DFT results

## tantalum pentoxide (Ta2O5) (space group Pmmn), In incorporated on the Ta sublattice, In doping level: 12.5%
MGGAC results
remark: doubtful
net spin magnetization integrated over the cell: 1.92 μ_B

## In3GaAl3P7 (indium gallium aluminum phosphide) (space group Cm), neutral P vacancy (site 3 of 7), 42-site supercell, all Δμ = 0 relative to the elemental phases
PBEsol results
remark: doubtful: it relaxed to a cell whose proportions differ from the given one's by over 8%
E_form: 3.7 eV

## hexagonal ditantalum nitride(10-11) surface (space group P-31m), 6.7 Å thick
HSE06 results
calculated band gap Eg: 0.0 eV
expt.: bulk Ta2N (phase not stated): band gap 0 eV (metallic, no gap)

## intermetallic Ta6VFe (space group I4/mmm), neutral Fe vacancy, 32-atom supercell
MS1 results
N(E) within ~0.4 eV of EF: 1.056 states/eV per atom